[r²SCAN] orthorhombic YFe₂Ga₃ [Cmcm, no. 63]: magnetic moment = 0.00 μ_B/atom
[r²SCAN] ScMn2C2 [Fddd]: magnetic moment = 0.50 μ_B/atom
[r2SCAN+U] trigonal KNaNpBr₆ [P-31c, no. 163]: magnetic moment = 0.33 μ_B/atom
[r2SCAN+rVV10] hexagonal Y₈PdS₃ [P6₃mc, no. 186]: magnetic moment = 0.00 μ_B/atom
[r2SCAN+rVV10] orthorhombic TaMoS₄ [Cmm2, no. 35]: magnetic moment = 0.00 μ_B/atom
[r²SCAN] monoclinic U₂Mo₃Ge₄ [P2₁/c, no. 14]: magnetic moment = 0.49 μ_B/atom
[r2SCAN+U] pyroxene CaMnGe₂O₆: magnetic moment = 0.00 μ_B/atom
[r2SCAN+U] monoclinic Na₂CaUCl₈ [P2/m, no. 10]: magnetic moment = 0.17 μ_B/atom
[r²SCAN] tetragonal VCrFe [P4/nmm, no. 129]: magnetic moment = 0.00 μ_B/atom
[r2SCAN+U] monoclinic Ba₂MoF₈ [C2/m, no. 12]: magnetic moment = 0.18 μ_B/atom
[r²SCAN] YMgCo [C2/m]: magnetic moment = 0.00 μ_B/atom
[r2SCAN+U] monoclinic CsMoF₄ [P2₁/c, no. 14]: magnetic moment = 0.00 μ_B/atom
[r²SCAN] rhombohedral SrCa₂Rh₃O₈ [R3m, no. 160]: magnetic moment = 0.00 μ_B/atom
[r2SCAN+U+rVV10] trigonal K₃TlMn₂Br₈ [P-3m1, no. 164]: magnetic moment = 0.00 μ_B/atom
[r2SCAN+U+rVV10] cubic Cs₂MnGeBr₆ [Fm-3m, no. 225]: magnetic moment = 0.00 μ_B/atom
[r2SCAN+U+rVV10] trigonal RbCaVBr₆ [P312, no. 149]: magnetic moment = 0.22 μ_B/atom